When Cs3NaAu2As2 in Pm is calculated with r²SCAN+rVV10, the number of electrons in occupied 5p states per Cs atom is 6.0, the mean energy of the filled cesium 5p states measured from the valence band edge is -9.58 eV, the number of electrons in occupied 5d states per Au atom is 9.7, the mean energy of the filled gold 5d states measured from the valence band edge is -3.81 eV, the number of electrons in occupied 4s states per As atom is 1.8 and the mean energy of the filled arsenic 4s states measured from the valence band edge is -9.97 eV.
We ran r2SCAN on the iridium platinum boride IrPt3B2 in C2/m and found that its K0 is 257 GPa.
We ran r2SCAN on intermetallic La3Pt2Zn4 in C2/m and found that its stiffness matrix element C11 is 84.2 GPa, its stiffness matrix element C12 is 74.2 GPa, its stiffness matrix element C13 is 58.4 GPa, its stiffness matrix element C22 is 122 GPa, its stiffness matrix element C23 is 72.7 GPa and its stiffness matrix element C33 is 101 GPa.
We ran r2SCAN on Sc3O2S2 in C2/m and found that its partial DOS of Sc 3d states at EF per eV and Sc atom is 0.78, its partial DOS of O 2p states at EF per eV and O atom is 0.069 and its partial DOS of S 3p states at EF per eV and S atom is 0.060.
When C12H17ClFNO in P21 is calculated with r²SCAN+rVV10, the electron mass parallel to the b-axis is 2.5 m0 and the electron m* (∥ a) is 28 m0.
We ran r2SCAN on RhAgZn4 in C2/m and found that its volume is 14 Å3/atom.
When Fe2Co5Pt5 in C2/m is calculated with r2SCAN, the net magnetic moment μ is 1.5 μ_B/atom.
We ran r²SCAN+rVV10 on La2PTe in R-3m and found that its spectral reflectance R(λ) at 450 nm is 27 %, its spectral reflectance R(λ) at 550 nm is 27 %, its spectral reflectance R(λ) at 633 nm is 20 % and its spectral reflectance R(λ) at 650 nm is 18 %.
We ran r2SCAN on intermetallic La2YAg2Al7 in R-3m and found that its interband contribution to ε2 at 3 eV is 17 and its interband contribution to ε2 at 5 eV is 7.4.
When intermetallic HfZr2Pd5 in Pbam is calculated with r2SCAN, the lightness (L*) is 74, the a* (CIELAB colour) is 1, the CIELAB b* is 4 and the chroma (C*ab) is 4.
When ZrNiCu in Cmcm is calculated with r2SCAN, the number of electrons in occupied 4d states per Zr atom is 3.2, the occupied Zr 4d band center relative to the Fermi level is -2.41 eV, the number of electrons in occupied 3d states per Ni atom is 8.8, the occupied Ni 3d band center relative to the Fermi level is -2.31 eV, the number of electrons in occupied 3d states per Cu atom is 9.7 and the occupied Cu 3d band center relative to the Fermi level is -3.25 eV.
We ran r2SCAN on Ti2Cr4Ge3C3 in C2/c and found that its volume is 12 Å3/atom.